DFT results

r2SCAN meta-GGA predicts that orthorhombic MnNiAu (Cmcm, No. 63) has an Au-site V$_{zz}$ of 5.96 ×10²¹ V/m², a (V$_{xx}$ − V$_{yy}$)/V$_{zz}$ at the Au site of 0.86, an Au quadrupolar coupling magnitude of 78.9 MHz and a highest nuclear quadrupole resonance frequency of gold of 44.0 MHz.

r2SCAN meta-GGA predicts that hexagonal Y$_3$Mg$_3$PdAu$_2$ (P$\bar{6}$2m, No. 189) has an Au-site V$_{zz}$ of 15.7 ×10²¹ V/m² and a (V$_{xx}$ − V$_{yy}$)/V$_{zz}$ at the Au site of 0.00.

r2SCAN meta-GGA gives hexagonal Eu$_7$Au$_3$ (P6$_3$mc, No. 186) an Au-site V$_{zz}$ of 13.5 ×10²¹ V/m², a (V$_{xx}$ − V$_{yy}$)/V$_{zz}$ at the Au site of 0.05, an Au quadrupolar coupling magnitude of 178 MHz and a highest nuclear quadrupole resonance frequency of gold of 89.2 MHz.

r2SCAN meta-GGA gives tetragonal MgPtAu$_2$ (P4/mmm, No. 123) a Pt-site V$_{zz}$ of -10.3 ×10²¹ V/m² and a (V$_{xx}$ − V$_{yy}$)/V$_{zz}$ at the Pt site of 0.00.

r2SCAN meta-GGA gives hexagonal Y$_3$Mg$_3$CuAuGa (P$\bar{6}$, No. 174) an Au-site V$_{zz}$ of 24.4 ×10²¹ V/m² and a (V$_{xx}$ − V$_{yy}$)/V$_{zz}$ at the Au site of 0.00.

r2SCAN meta-GGA predicts that tetragonal V$_5$Ni$_4$Pt (P4/mmm, No. 123) has a Pt-site V$_{zz}$ of 7.44 ×10²¹ V/m² and a (V$_{xx}$ − V$_{yy}$)/V$_{zz}$ at the Pt site of 0.00.

r2SCAN meta-GGA gives orthorhombic WRuRhPt (Pmmm, No. 47) a W-site V$_{zz}$ of 1.24 ×10²¹ V/m², a (V$_{xx}$ − V$_{yy}$)/V$_{zz}$ at the W site of 0.41, a Ru-site V$_{zz}$ of -1.25 ×10²¹ V/m², a (V$_{xx}$ − V$_{yy}$)/V$_{zz}$ at the Ru site of 0.94, a Ru quadrupolar coupling magnitude of 13.9 MHz and a highest nuclear quadrupole resonance frequency of ruthenium of 3.70 MHz.

r2SCAN+rVV10 predicts that monoclinic HgC$_4$N$_2$H$_4$Br$_2$ (C2/m, No. 12) has a Hg-site V$_{zz}$ of 7.13 ×10²¹ V/m², a (V$_{xx}$ − V$_{yy}$)/V$_{zz}$ at the Hg site of 0.29, a Hg quadrupolar coupling magnitude of 66.7 MHz, a highest nuclear quadrupole resonance frequency of mercury of 33.8 MHz and a C-site V$_{zz}$ of 3.51 ×10²¹ V/m².

r2SCAN meta-GGA gives cubic CaPt$_2$In$_3$ (Pn$\bar{3}$m, No. 224) a Pt-site V$_{zz}$ of 25.2 ×10²¹ V/m² and a (V$_{xx}$ − V$_{yy}$)/V$_{zz}$ at the Pt site of 0.00.

r2SCAN meta-GGA predicts that Sc3Ir2Zn (Cmmm) has an Ir-site V$_{zz}$ of -2.61 ×10²¹ V/m², a (V$_{xx}$ − V$_{yy}$)/V$_{zz}$ at the Ir site of 0.03, an Ir quadrupolar coupling magnitude of 51.5 MHz and a highest nuclear quadrupole resonance frequency of iridium of 25.8 MHz.

r2SCAN meta-GGA predicts that trigonal SrHgZnF$_6$ (P$\bar{3}$1c, No. 163) has a Hg-site V$_{zz}$ of 11.9 ×10²¹ V/m² and a (V$_{xx}$ − V$_{yy}$)/V$_{zz}$ at the Hg site of 0.00.

r2SCAN meta-GGA predicts that orthorhombic Sc$_2$HfPt$_3$ (Immm, No. 71) has a Hf-site V$_{zz}$ of 8.61 ×10²¹ V/m².

r2SCAN meta-GGA gives hexagonal Hf$_2$Ir$_3$Al (P6$_3$/mmc, No. 194) a Hf-site V$_{zz}$ of 2.40 ×10²¹ V/m², a Hf quadrupolar coupling magnitude of 195 MHz, a highest nuclear quadrupole resonance frequency of hafnium of 41.9 MHz, an Ir-site V$_{zz}$ of -24.6 ×10²¹ V/m² and a (V$_{xx}$ − V$_{yy}$)/V$_{zz}$ at the Ir site of 0.53.

r2SCAN meta-GGA gives tetragonal ScRuIr$_2$B (P4/mmm, No. 123) a Ru-site V$_{zz}$ of -5.07 ×10²¹ V/m², a Ru quadrupolar coupling magnitude of 56.4 MHz, a highest nuclear quadrupole resonance frequency of ruthenium of 16.9 MHz and an Ir-site V$_{zz}$ of -15.8 ×10²¹ V/m².

r2SCAN meta-GGA gives monoclinic IrAgZn$_4$ (C2/m, No. 12) an Ir-site V$_{zz}$ of 15.0 ×10²¹ V/m², a (V$_{xx}$ − V$_{yy}$)/V$_{zz}$ at the Ir site of 0.93, an Ir quadrupolar coupling magnitude of 296 MHz and a highest nuclear quadrupole resonance frequency of iridium of 168 MHz.

r2SCAN meta-GGA gives tetragonal MgAuZn$_2$ (I$\bar{4}$m2, No. 119) an Au-site V$_{zz}$ of -4.73 ×10²¹ V/m² and a (V$_{xx}$ − V$_{yy}$)/V$_{zz}$ at the Au site of 0.00.

r2SCAN meta-GGA predicts that Zr6RuPt (I4/mmm) has a Pt-site V$_{zz}$ of -7.64 ×10²¹ V/m² and a (V$_{xx}$ − V$_{yy}$)/V$_{zz}$ at the Pt site of 0.00.

r2SCAN meta-GGA gives triclinic Na$_6$IrO$_6$(O$_2$) (P$\bar{1}$, No. 2) an Ir-site V$_{zz}$ of -14.0 ×10²¹ V/m², a (V$_{xx}$ − V$_{yy}$)/V$_{zz}$ at the Ir site of 0.22, an Ir quadrupolar coupling magnitude of 276 MHz and a highest nuclear quadrupole resonance frequency of iridium of 139 MHz.

r2SCAN meta-GGA predicts that Ti2AuO (Cmcm) has an Au-site V$_{zz}$ of 22.1 ×10²¹ V/m², a (V$_{xx}$ − V$_{yy}$)/V$_{zz}$ at the Au site of 0.28, an Au quadrupolar coupling magnitude of 292 MHz and a highest nuclear quadrupole resonance frequency of gold of 148 MHz.

r2SCAN meta-GGA gives MgIrF6 (P312) an Ir-site V$_{zz}$ of 46.1 ×10²¹ V/m² and a (V$_{xx}$ − V$_{yy}$)/V$_{zz}$ at the Ir site of 0.00.

r2SCAN+rVV10 predicts that C14H16AuS6 (P-1) has an Au-site V$_{zz}$ of 14.0 ×10²¹ V/m², a (V$_{xx}$ − V$_{yy}$)/V$_{zz}$ at the Au site of 0.74, an Au quadrupolar coupling magnitude of 185 MHz and a highest nuclear quadrupole resonance frequency of gold of 101 MHz.

r2SCAN meta-GGA gives rhombohedral PtAg$_3$ (R$\bar{3}$m, No. 166) a Pt-site V$_{zz}$ of 0.76 ×10²¹ V/m² and a (V$_{xx}$ − V$_{yy}$)/V$_{zz}$ at the Pt site of 0.00.

r2SCAN meta-GGA gives Zr4Cu3Au (Pmm2) an Au-site V$_{zz}$ of 35.0 ×10²¹ V/m², a (V$_{xx}$ − V$_{yy}$)/V$_{zz}$ at the Au site of 0.14, an Au quadrupolar coupling magnitude of 463 MHz and a highest nuclear quadrupole resonance frequency of gold of 232 MHz.

r2SCAN meta-GGA gives orthorhombic La$_5$PtGa$_2$ (Pbam, No. 55) a Pt-site V$_{zz}$ of 16.9 ×10²¹ V/m² and a (V$_{xx}$ − V$_{yy}$)/V$_{zz}$ at the Pt site of 0.74.

r2SCAN meta-GGA predicts that monoclinic Sr$_6$PtZn$_2$ (P2$_1$/c, No. 14) has a Pt-site V$_{zz}$ of 3.55 ×10²¹ V/m², a (V$_{xx}$ − V$_{yy}$)/V$_{zz}$ at the Pt site of 0.63, a Zn-site V$_{zz}$ of -2.22 ×10²¹ V/m², a (V$_{xx}$ − V$_{yy}$)/V$_{zz}$ at the Zn site of 0.42, a Zn quadrupolar coupling magnitude of 6.54 MHz and a highest nuclear quadrupole resonance frequency of zinc of 1.90 MHz.

r2SCAN meta-GGA gives tetragonal LaPt$_2$Ga$_2$ (I4/mmm, No. 139) a Pt-site V$_{zz}$ of -9.21 ×10²¹ V/m² and a (V$_{xx}$ − V$_{yy}$)/V$_{zz}$ at the Pt site of 0.00.

r2SCAN meta-GGA gives tetragonal La$_2$Pd$_4$AuSi$_3$ (P$\bar{4}$m2, No. 115) an Au-site V$_{zz}$ of 17.2 ×10²¹ V/m² and a (V$_{xx}$ − V$_{yy}$)/V$_{zz}$ at the Au site of 0.00.

r2SCAN meta-GGA gives trigonal CoPt$_2$ (P$\bar{3}$m1, No. 164) a Pt-site V$_{zz}$ of 7.47 ×10²¹ V/m² and a (V$_{xx}$ − V$_{yy}$)/V$_{zz}$ at the Pt site of 0.00.

r2SCAN meta-GGA predicts that orthorhombic Pr$_3$OsO$_7$ (Cmcm, No. 63) has an Os-site V$_{zz}$ of 18.5 ×10²¹ V/m², a (V$_{xx}$ − V$_{yy}$)/V$_{zz}$ at the Os site of 0.23, an Os quadrupolar coupling magnitude of 386 MHz and a highest nuclear quadrupole resonance frequency of osmium of 195 MHz.

r2SCAN meta-GGA gives Y3FeGa3Sn2 (P-62m) an Y-site V$_{zz}$ of -2.21 ×10²¹ V/m², a (V$_{xx}$ − V$_{yy}$)/V$_{zz}$ at the Y site of 0.68, a Fe-site V$_{zz}$ of -2.68 ×10²¹ V/m², a (V$_{xx}$ − V$_{yy}$)/V$_{zz}$ at the Fe site of 0.68, a Ga-site V$_{zz}$ of -8.97 ×10²¹ V/m² and a (V$_{xx}$ − V$_{yy}$)/V$_{zz}$ at the Ga site of 0.14.

r2SCAN meta-GGA predicts that orthorhombic Mg$_2$AuZn (Cmcm, No. 63) has an Au-site V$_{zz}$ of 5.87 ×10²¹ V/m² and a (V$_{xx}$ − V$_{yy}$)/V$_{zz}$ at the Au site of 0.15.

r2SCAN meta-GGA predicts that monoclinic Sr$_6$RhAu$_2$N (P2$_1$/c, No. 14) has an Au-site V$_{zz}$ of 8.89 ×10²¹ V/m², a (V$_{xx}$ − V$_{yy}$)/V$_{zz}$ at the Au site of 0.73, an Au quadrupolar coupling magnitude of 118 MHz and a highest nuclear quadrupole resonance frequency of gold of 63.7 MHz.